Within r2SCAN, Zn5Cu4La2 in Fmmm is found to have a volume of 17.6 Å³ per atom.